{"formula": "NiCoS2", "sg": "P-4m2", "xc": "HISS", "calculated energy band gap [eV]": 0.00}
{"formula": "K2Li4BiSb", "sg": "Pmm2", "case": "-2.25% uniaxial strain along [001], other dimensions held", "xc": "PBEsol", "energy difference ΔE with respect to the unstrained lattice [meV atom⁻¹]": 0.879, "uniaxial tensile stress (negative in compression) [GPa]": -0.460}
{"formula": "AgBS2", "sg": "C2/c", "case": "-1% biaxial strain in the (001) plane", "xc": "HSE06+D3", "longest Ag–neighbour distance in the first coordination sphere [angstrom]": 2.409, "ε_zz (z normal to the (001) plane) [%]": 0.903}
{"formula": "Al2In5As5P2", "sg": "R3m, No. 160", "xc": "HSE06", "calculated energy band gap [eV]": 1.05}
{"formula": "Mo5Hf", "sg": "P4/mmm, No. 123", "xc": "HSE06", "DOS near E_F (about ±0.2 eV) [states/eV per atom]": 0.416, "isotropic shear modulus μ (Hill approximation) [GPa]": 115.1, "E_Hill [GPa]": 297.9, "c11 [GPa]": 452.5, "c12 [GPa]": 142.6, "c13 [GPa]": 145.9}
{"formula": "MgLaZn2Ge2", "sg": "P-3m1", "xc": "r²SCAN", "calculated energy band gap [eV]": 0.00}
{"formula": "ordered Y2Sc0.5Al0.5N3", "sg": "C2/m, No. 12", "xc": "r²SCAN+D3(BJ)+SOC", "remark": "doubtful: it includes the strain energy of another functional's geometry", "ΔH_mix relative to Y2ScN3 (Immm) and Y2AlN3 (Immm) [meV atom⁻¹]": 17.32}
{"formula": "VCu2RbS4", "sg": "Ama2, No. 40", "case": "under +2.25% shear between [100] and [010]", "xc": "HSE06", "nearest-neighbor distance averaged over all atoms [angstrom]": 2.354, "shortest bond length from Rb to its first coordination sphere [angstrom]": 3.447}
{"formula": "Y3Ga2N5", "sg": "R3m, No. 160", "xc": "r²SCAN", "directionally averaged hole effective mass (harmonic mean) [m0]": 4.345}
{"formula": "ordered CdSnS1.5Se0.5", "sg": "Cm, No. 8", "xc": "PBEsol", "remark": "without LO-TO splitting", "ω_max(Γ) [cm^-1]": 226}
{"formula": "GaSnTlF6", "sg": "P3, No. 143", "xc": "TASK", "calculated energy band gap [eV]": 6.10}
{"formula": "Sc2GeS", "sg": "P63/mmc, No. 194", "xc": "HISS", "DOS near E_F (about ±0.2 eV) [states/eV per atom]": 0.123, "isotropic shear modulus μ (Hill approximation) [GPa]": 51.81, "E_Hill [GPa]": 129.8, "c11 [GPa]": 143.8, "c12 [GPa]": 55.74, "c13 [GPa]": 49.63}
{"formula": "PbMn4Nb", "sg": "F-43m, No. 216", "xc": "rSCAN", "DOS near E_F (about ±0.2 eV) [states/eV per atom]": 0.483, "spin polarization around the Fermi energy [%]": -82.72, "largest atomic spin magnetic moment [μ_B]": 3.734}
{"formula": "Ca6STeSe4", "sg": "C2/m", "xc": "PBEsol", "K_0 [GPa]": 51}
{"formula": "NbPd2Al", "sg": "P4/mmm", "xc": "r²SCAN", "electron-phonon resistivity at 300 K [micro-ohm cm]": 15.9}
{"formula": "CuMnAu4", "sg": "P2/m, No. 10", "xc": "r²SCAN+rVV10", "net spin moment [μB/atom]": 0.74}